Simulation summary

AlB2N3 (Imm2, no. 44), [010], [001] shear strain component = +2.25% by MACE-MPA-0 (machine-learned potential) => strain energy per atom 2.675 meV/atom, shear stress τ 5.207 GPa
Mo2SeS3, sheet, -1.6% biaxial strain in its plane by GFN1-xTB (tight binding) => strain energy per atom 5.366 meV/atom, mean in-plane 2D stress (positive = tensile) -1.764 N/m
fluorite-type Al2Cu, biaxially strained by -3% in the (001) plane, cell otherwise fixed by PBEsol => lowest zone-centre optic mode frequency (negative when imaginary) 295.8 cm^-1
SiGe5N8 (I-4, no. 82), +1% isotropic strain within the (001) plane by HSE06@PBE => computed smallest direct gap 3.357 eV